Simulation summary

When La$_{2}$SbI$_{2}$ (R-3m, No. 166) (orbitals: I La Sb) is calculated with r²SCAN+rVV10, the I s contribution to the DOS at the Fermi level of the freestanding layer is 0.00 %, the monolayer I(p) PDOS fraction at E$_{F}$ is 5 %, the La s contribution to the DOS at the Fermi level of the freestanding layer is 0.00 %, the relative La d orbital weight at the Fermi energy of a free-standing single layer is 77 %, the proportion of lanthanum f states in the density of states at the Fermi energy of an isolated monolayer is 12 % and the Sb s contribution to the DOS at the Fermi level of the freestanding layer is 0.00 %.